Calculated properties

Within r2SCAN+rVV10, the (001) surface of FePt3Ga in C2/c (8.7 Å film) is found to have a DOS within ~0.2 eV of EF of 0.535 states/eV per atom, a near-EF spin polarization of -23.46 % and a maximum local spin moment of 3.543 μB.